Computed values

formula; system; functional; remark; pre-reaction coadsorption energy of the two molecules (negative values indicate binding) [eV]
amorphous SiO2 surface bearing 1.4 free OH groups per square nanometer; "etch step (*O)SiF3 + HF(g) + H2O(g) → *OH + H2O(g) + SiF4(g) (HF breaking the last Si-O back bond, with H2O as the proton's relay; once the site has reacted with 2 HF), at the Si that starts bonded to F at 1.56, F at 1.57, F at 1.58 and O at 1.59 Å, whose 1.59 Å bond breaks, 1.45 nm² cell"; rev-vdW-DF2//r2SCAN+rVV10; "not checked against measurements; a lower adsorbed state, with the proton already passed, may exist; one patch of a glass that a learned potential made; one site of one small amorphous model; the surface is metastable, as it has a lower form"; -1.54